Simulation summary

O_i near the a-Al2O3/a-InGa3Zn2O8 interface, in a-InGa3Zn2O8 2.2 Å from interface 1, nearest neighbours 1 Al + 1 In + 1 Zn when q = +2, 2 Al + 1 Ga + 1 Zn when q = -2
functional: HSE06
remark: one site in one model; a metastable level; the defect moves or rebonds away from this site; not converged with the cell's size; its depth differs with its charge; this method missed its lab check; includes rebonding
charge transition level above the a-InGa3Zn2O8 VBM for -1 → -2, at the fixed geometry of the initial charge state: 3.78 eV
reorganization energy in the final charge state, q = -1 → -2: 2.77 eV
offset ΔQ of the potential energy minima in the configuration coordinate diagram, -1/-2: 15.9 amu^½ Å

In on Hf's site near the interface of amorphous HfO2 on amorphous InGa3Zn2O8, 0.6 Å into the amorphous HfO2 from interface 2, at a site bonded to 6 O
functional: HSE06
remark: one site in one model; a metastable level; this method missed its lab check
charge transition level above the a-InGa3Zn2O8 VBM for 0 → -1, at the fixed geometry of the initial charge state: 2.32 eV
reorganization energy in the final charge state, q = 0 → -1: 1.36 eV
offset ΔQ of the potential energy minima in the configuration coordinate diagram, 0/-1: 4.4 amu^½ Å